Calculated properties

| Formula | Symmetry | Case | Functional | Remark | Result |
|---|---|---|---|---|---|
| N2H4* on Cl-precovered Mo(110), 5.3 Cl nm⁻² | - | slab cell with a surface area of 1.12 nm² | optB88-vdW//rev-vdW-DF2 | the same calculation in rev-vdW-DF2 missed its lab check on clean surfaces | adsorption energy difference from the bare surface (positive if weaker) 0.22 eV |
| bare Ir(111) | - | band of the rock of CH3 bonded to N (mixed with the antisymmetric deformation of CH3 bonded to N; the highest in wavenumber of 4 such; 3 modes per cell) at the reacting site after the step Hf(NMe2)4 → Hf(NMe2)3* + NMe2*, 1.0 nm² cell | r2SCAN+rVV10 | such values missed their lab check in r2SCAN+rVV10; the product may have lower forms | intensity-weighted average harmonic wavenumber 1267 cm-1 |
| alpha-Al2O3 | R-3c | C on O's site next to a vacancy of O, charge -1, C1 symmetry, local vibrational mode: the highest of 2 | r²SCAN | - | proportion of the vibrational mode's kinetic energy localised on the carbon of the defect 0.82; mode kinetic energy fraction on Al at 1.85 Å from the defect's C 0.08; mode kinetic energy fraction on Al at 1.88 Å from the defect's C 0.03; tilt of the defect C atom's oscillation direction away from the c-axis 45 ° |
| CaF2 | Fm-3m | interstitial Ag, with the pure elements as reservoirs | r2SCAN with HSE06 band edges | a lower state may be missing; not checked against measurements | formation energy with the Fermi level at midgap 3.08 eV; equilibrium charge state for a mid-gap Fermi level 1 e |
| gas-phase conversion of PtF6 to Pt(CH3O)F5 via protonolysis by CH3OH with release of HF | - | - | r2SCAN-D4//ωB97X-D3(BJ) | the same calculation in ωB97M-V missed its lab check on activation energies; strong spin-orbit coupling is left out | enthalpy of the activated complex at 298 K relative to the separated-reactant asymptote (triplet route, elementary step 2 of 2) -1.6 kJ mol⁻¹ |
| bare tetragonal SrTiO3(001), SrO-ended | - | ordered monolayer of the carboxylic acid C19H38O2 (R-COOH → RCOO* + H*, R = octadecyl, H* on a surface anion), 3.3 molecules per nm², 1 per cell | rev-vdW-DF2 | this kind of calculation missed its lab check; such changes were mostly too negative | coating-induced vacuum level shift without band bending 1.49 eV |
| diamond cubic Si | - | Pt–Li defect pair (Pt_Si–Li_i), charge state +1, C_3v symmetry | HSE06 at r2SCAN's lattice | the ground state's spin is unsure | mean Li–Si distance over 3 neighbors of the defect Li atom in a 64-site cell with one k-point 2.426 angstrom |
| SiHCl3* dissociation to SiHCl2* + Cl* over Si-precovered, Si-terminated NiSi2(111) (15.6 adatoms/nm²) | - | slab cell with a surface area of 1.15 nm² | r2SCAN+rVV10//rev-vdW-DF2 | the same calculation in rev-vdW-DF2 missed its lab check on clean surfaces' barriers; the saddle is mainly another motion than the bond's breaking | barrier height from the adsorbed reactant to the transition state 0.51 eV; Ea,app (from the gas-phase reactant) 0.15 eV; ΔEa,app (covered − clean), with gas-phase reference states -0.08 eV |
| InAlP2 in the P-4m2 structure with 6.25% substitution of In by Mg (6.8×10²⁰ cm⁻³) | - | ordered alloy, periodic dopants in charge state q = 0, undoped lattice parameters from r2SCAN, w/o SOC | HSE06 on r2SCAN geometries | not checked against measurements | EV − EF (undoped host with the same number of holes in jellium) 0.233 eV |
| bare InP(110) | - | Sn atom (in C6H18N3Sn; bonded to 3 N) of reacted Sn(NMe2)4 (split into C6H18N3Sn (on In) and C2H6N (on P)), coverage 0.68 per nm² | r2SCAN+rVV10 | other products may be lower | shortest Sn-N bond distance 2.08 angstrom; longest Sn–N bond 2.36 angstrom; z coordinate relative to the highest non-hydrogen atom of the slab without adsorbate 3.1 angstrom |
| the aqueous cleavage of the Si-N bond of Si(NH2)2F-NH2 (a cluster model of silicon nitride) by water (helped by H3PO4) | - | 3 further explicit waters, etchant at 1 mol/L, associative path | PBE0-D3(BJ)/SMD//B3LYP-D4 | this method missed its lab check; the change with temperature is unreliable; another of the molecules may react from a side branch more easily; ωB97M-V's Si-N barriers are far below those from measured etch rates | log10 of the Eyring rate constant per bond (s⁻¹) at 80 °C and 1 M etchant 5.2; log10 of the Eyring rate constant per bond (s⁻¹) at 160 °C and 1 M etchant 6.5 |
| step Si3H8* + Cl* -> SiH3SiH2SiH2* + HCl* on Si-terminated tetragonal MoSi2(112) at 8.1 Cl per nm² precoverage | - | slab cell with a surface area of 1.24 nm² | harmonic transition-state theory on optB88-vdW//rev-vdW-DF2 | the same calculation in rev-vdW-DF2 missed its lab check on clean surfaces' barriers; the surface itself rearranges; the layer has a lower arrangement that the search missed; the barrier may be too high, as the path starts above the reactants' lowest state; the layer rearranges into a higher form than its reference, and a lower one may exist; may include a further rebuilding of the surface | log10 of the forward rate constant in site⁻¹ s⁻¹ at 200 °C and unit coverages -10.6; log10 of the forward rate constant in site⁻¹ s⁻¹ at 300 °C and unit coverages -6.5; log10 of the forward rate constant in site⁻¹ s⁻¹ at 400 °C and unit coverages -3.7 |
| interstitial O at the coincidence interface of C54 TiSi2(001) with bcc Ta(110) | - | 1.18 nm² of interface per impurity atom, 6:15 surface cell coincidence, in-plane misorientation 10.7°, Ta slab strained by 1.6% and 0.2%, a axis shortest and c axis longest | r²SCAN | this method missed its lab check; an idealized interface, with no sites tried inside the Ta; the conductor would break within itself first | Δ(2γ_int) per solute atom in the Rice-Wang model, solute on the TiSi2 fracture surface (negative = embrittling) -0.47 eV; change in ideal work of separation per unit area on solute segregation, solute remaining on the TiSi2 surface -0.06 J/m^2 |
| amorphous Ga-Zn oxide (Ga:Zn = 1:5) | - | O atom (neighbours Ga at 1.88 Å (which has 4 O), Zn at 1.97 Å (4 O), Zn at 2.01 Å (3 O), Zn at 2.03 Å (4 O); 3.19 Å from the defect) at an O vacancy (charge +2; the missing O was bonded to 2 Ga and 1 Zn; nearest metals Zn at 2.3 Å, Ga at 2.9 Å, Ga at 2.9 Å, Zn at 3.0 Å and Zn at 3.2 Å) | HSE06 ΔSCF on r2SCAN geometries | not checked against measurements; a learned potential made the glass; includes a lasting rearrangement of the glass; without the cell's charged background, about 0.2 eV higher per unit of positive charge | XPS chemical shift ΔEb of the O 1s level relative to its mean in the defect-free film 0.48 eV |
| GeH2Cl2 + AlH3 → GeH3Cl + AlH2Cl (gas-phase ligand exchange) | - | - | ωB97X-D3(BJ) | - | entropy of reaction at 298 K and 1 bar 9.2 J/(mol K); change in zero-point energy on reaction 5.0 kJ mol⁻¹ |
| reaction NiCp(NO)* → Ni(Cp)* + NO* on Ni-terminated δ-Ni2Si(100) (axes b < a < c) | - | - | harmonic transition-state theory on rev-vdW-DF2 | this method missed its lab check on barriers; an adsorbate's ring lies on the surface, and has nearly left its metal | base-10 logarithm of the forward reaction rate constant in s⁻¹ at 200 °C 7.7; base-10 logarithm of the forward reaction rate constant in s⁻¹ at 300 °C 8.8; base-10 logarithm of the forward reaction rate constant in s⁻¹ at 400 °C 9.5 |
| an In vacancy with added H near the interface of amorphous HfO2 on amorphous In2O3 | - | 0.8 Å into the amorphous In2O3 from interface 1 | HISS | one site in one model; shallow levels aren't counted; includes a wider rearrangement of the stack | equilibrium charge state for EF = E_VBM of a-In2O3 3 e; defect charge state with the Fermi level at the conduction band edge of amorphous In2O3 -2 e |
| HBr on 1 ML Cl-capped Ge(111) (one Cl atop each top Ge) | - | molecular adsorption, coverage 0.80 nm⁻² | ωB97M-V//r2SCAN+rVV10 | not checked against measurements | adsorption energy, defined as E(adsorbate/surface) − E(surface) − E(free adsorbate) -0.16 eV |
| adsorbed palladium cluster of 5 atoms on clean ZrN(100) | - | most stable configuration found, no reaction with the surface | RPBE | the same calculation in r2SCAN+rVV10 missed its lab check; the program warned about an electronic state | per-atom dissociation energy of the supported cluster into isolated adatoms 0.46 eV; energy to remove one atom from the cluster as an isolated adatom 0.66 eV; cluster binding energy per atom with respect to atoms in vacuum (> 0 if bound) 2.82 eV; energy to split into supported clusters of 3 and 2 atoms 0.91 eV |
| N vacancy decorated with 2 H atoms in the interfacial region of Si3N4 on Si(001) | - | at a depth of 2.1 Å in amorphous Si3N4 from interface 1 | HSE06 | one site in one model; one charge is only metastable; includes a wider rearrangement of the stack; the defect moves or rebonds away from this site; this method missed its lab check | (0/-1) charge transition level above the Si VBM -0.63 eV |
| amorphous In-Ga-Zn oxide (In:Ga:Zn = 2:1:2) | - | Ga atom (bonded to 4 O; 3.26 Å from the defect) at an O vacancy holding one H (charge -1; as H on metal; the missing O was bonded to 3 In and 1 Zn; nearest metals In at 1.8 Å, In at 2.2 Å, Zn at 2.2 Å, In at 2.3 Å and Zn at 3.7 Å) | LAK on r2SCAN geometries | such values missed their lab check; a learned potential made the glass; it may ionize in a larger cell; metals trap two of the electrons, and in HSE06 such forms are almost never as stable as charge +1 | gallium-71 quadrupolar coupling C_Q 12.9 MHz |
| Al(N(CH3)2)2(acac) adsorbed on Al/Ru-terminated RuAl(110) | - | acac: acetylacetonate | r2SCAN+rVV10//rev-vdW-DF2 | the same calculation in rev-vdW-DF2 missed its lab check; the slab's lower magnetic state isn't used | energy of adsorption (negative = exothermic) -3.36 eV; energy of formation from Al(s), CH4(g), H2O(g), NH3(g) and H2(g) 4.53 eV |
| an As vacancy with added H near the interface of pseudomorphic In0.5Ga0.5As on InP(001) | - | 0.8 Å into the In0.5Ga0.5As from interface 1 | r²SCAN | one site in one model; not checked against measurements | energy of reaction for passivation, with the atomic chemical potential fixed by H2 molecules and EF at the centre of the In0.5Ga0.5As band gap (negative if energy is released) -0.18 eV |
| OH-terminated m-HfO2(-111) (terminal OH: 2.3 nm⁻², bridging OH: 2.3 nm⁻²) | - | surface O atom (bonded to H and Hf, and to S of the adsorbate; accepting an H bond from O; 0.1 Å above the adsorbate-free surface's top heavy atom) beside intact adsorbed SF4, areal coverage of 0.76 per square nanometer | HSE06 ΔSCF on r2SCAN+rVV10 geometries | its lab check passed, but had no case like this; partly dissociated, with a bond stretched by over 18%; at best metastable, as a reacted form is lower | BE(O 1s) relative to E_vac of the surface prior to adsorption (single-line experimental calibration) 537.20 eV; O 1s BE shift from the substrate signal 2.00 eV |
| pyridine/Ag(111), clean surface | - | molecular adsorption, coverage 0.87 nm⁻² | r2SCAN+rVV10 | this method missed its lab check | adsorption energy, defined as E(adsorbate/surface) − E(surface) − E(free adsorbate) -0.75 eV |
| GeTe | R3m | polar rhombohedral structure, shear on the (01-1-1) plane along [10-11], other stress components relaxed | r²SCAN | past the peak, where the crystal may have given way | true (Cauchy) shear stress when sheared by 4.4% 0.82 GPa |
| SnSSe on SnSe2 with the Se plane at the interface (Se-Sn-S upward), AbC AbC stacking | - | site letters run upward, cations lowercase and anions uppercase, layers constrained to equal in-plane lattice constants | rev-vdW-DF2 | not checked against measurements | energy of the valence band top measured from the vacuum level above -6.382 eV; EC − E_vac,top -5.796 eV |
| amorphous In-Ga oxide (In:Ga = 2:1) | - | O atom (neighbours Ga at 1.82 Å (which has 4 O), In at 2.06 Å (6 O), In at 2.06 Å (6 O)), defect-free, quenched sample 7, 1 eV broadening, energy scale calibrated to ZnO's measured peak | r2SCAN with a full core hole | such values missed their lab check; a learned potential made the glass | O K-edge absorption onset at a cross section of 0.25 Mb 531.64 eV; absorption-weighted mean photon energy ⟨E⟩ at the O K edge from 528 to 548 eV 539.20 eV; O K-edge NEXAFS peak position (1st of 4) 533.6 eV; position of the 2nd of 4 oxygen K-edge absorption peaks 535.9 eV; position of the 3rd of 4 oxygen K-edge X-ray absorption peaks 541.0 eV; O K-edge NEXAFS peak position (4th of 4) 547.3 eV |
| amorphous In-Zn oxide (In:Zn = 1:5) | - | O atom (neighbours Zn at 2.07 Å (which has 3 O), Zn at 2.11 Å (5 O), Zn at 2.11 Å (4 O), Zn at 2.14 Å (4 O), In at 2.24 Å (6 O); 2.58 Å from the defect) at an O vacancy (charge 0; the missing O was bonded to 4 Zn; nearest metals Zn at 1.7 Å, Zn at 1.7 Å, Zn at 1.8 Å, Zn at 2.4 Å and Zn at 3.2 Å) | r2SCAN with half a core hole | such values missed their lab check; a learned potential made the glass | E_onset(with defect) − E_onset(without defect) for the same atom's O K-edge absorption -0.37 eV; shift of the intensity-weighted mean energy of the O K-edge absorption vs. the same atom with the defect absent -0.33 eV |
| α-cristobalite SiO2(101) surface with 4.9 single silanol groups per nm² | - | Ga atom (in a molecule with no bond to the surface; bonded to C) of intact adsorbed GaMe, areal coverage of 0.61 per square nanometer | PBEsol ΔSCF on r2SCAN+rVV10 geometries | its lab check passed, but had no case like this; its calibration, in a metal, may not carry over; at best metastable, as a reacted form is lower | BE(Ga 2p3/2) relative to E_vac of the surface prior to adsorption (single-line experimental calibration) 1122.63 eV |
| interstitial O in amorphous In2O3 | - | at a site where it rests at charge 0 as a peroxide ion, with O bonded to In at 2.15 Å, In at 2.40 Å, and O bonded to In at 2.20 Å, In at 2.23 Å, In at 2.26 Å, Fermi level at the conduction band minimum, against ½O2 | r²SCAN | a learned potential made the glass; not checked against measurements, and a related check on crystals missed; one site in one model | ΔEf (charge -2) -0.34 eV |
| gaseous WF6(PMe3) | - | name: hexafluoro(trimethylphosphine)tungsten | G0W0@ωB97X-D3(BJ)//ωB97X-D3(BJ) | not checked against measurements | BE of occupied level 1 (levels counted from the highest, degeneracies grouped) 10.6 eV; BE of occupied level 2 (levels counted from the highest, degeneracies grouped) 13.1 eV; BE of occupied level 3 (levels counted from the highest, degeneracies grouped) 13.2 eV; BE of occupied level 4 (levels counted from the highest, degeneracies grouped) 13.2 eV; BE of occupied level 5 (levels counted from the highest, degeneracies grouped) 13.5 eV; BE of occupied level 6 (levels counted from the highest, degeneracies grouped) 13.8 eV |